Computed values

4H-SiC (#186), complex of a vanadium dopant on a silicon site and the carbon self-interstitial, 4H polytype, charge +1, C3v symmetry | r2SCAN (remark: the ground state's spin is unsure) | C–C bond length at the defect 1.323 Å | total spin magnetic moment 2 μB
molybdenite (MoS2) (#194), complex of a carbon dopant on a sulfur site and a carbon dopant on a sulfur site (C_S–C_S), 2H polytype, at the measured lattice, charge -2, D3h symmetry | HSE06 | C–C bond length at the defect 1.615 Å
HfO2 (Pca21), C on O's site next to C on O's site, charge +1, at a 4-fold site of O, C1 symmetry | HSE06 at r²SCAN's lattice | C–C bond length at the defect 1.307 Å
w-AlN, complex of a carbon dopant on a nitrogen site and a carbon dopant on a nitrogen site (C_N–C_N), charge +3, Cs symmetry | PBEsol at r²SCAN's lattice | C–C bond length at the defect 1.352 Å